tetragonal Rh₂SrSiGe(110) slab in No. 129, 8.5 Å film
functional: r2SCAN+SOC
work function: 3.7 eV

trigonal Zn₅HgMg₂S₈ in No. 156, neutral vacant Zn site (site 3 of 5), 64-atom cell
functional: mBEEF
largest local spin magnetic moment μ_spin: 0.273 μ_B

monoclinic Ga₄Ag₂Sc₃(110) slab in No. 12, 11.8 Å film
functional: DFT-PBEsol
surface energy per unit area: 1.4 J m-2

orthorhombic LaSeCl in No. 62, neutral native Cl interstitial, 24-atom cell
functional: DFT-r2SCAN
computed largest spacing between adjacent energy levels near the Fermi level: 1.864 eV
computed energy separation between the highest filled and lowest empty states: 0.000 eV

Ir2CuZn in P4mm, (110) surface, 5.7 Å film
functional: PET-OMAD-S (machine-learned potential)
surface energy per unit area: 2.4 J m-2

tetragonal ZrFe₂Si₂(100) slab in No. 139, 3.8 Å film
functional: optB88-vdW
electronic DOS in a window of about ±0.2 eV centered on the Fermi energy: 0.871 states/eV per atom
electron spin polarization in an energy window around EF: -19.39 %
largest local spin magnetic moment μ_spin: 1.466 μ_B

La2Ag4InGa3 in P-4m2, Si substituting for In, 1 in 4
functional: vdW-DF
electronic DOS in a window of about ±0.4 eV centered on the Fermi energy: 0.600 states/eV per atom

tetragonal WNbTa₄(101) slab in No. 123, 9.3 Å film
functional: TM
electronic DOS in a window of about ±0.2 eV centered on the Fermi energy: 1.154 states/eV per atom